Calculated properties

| Crystal | Symmetry | Method | Energy of mixing from Sc2Ir3In2 and Zr2Ir3In2 in the R3m structure [meV/atom] |
|---|---|---|---|
| ZrScIr3In2 | Pm | MACE-MPA-0 (machine-learned potential) | -8.682 |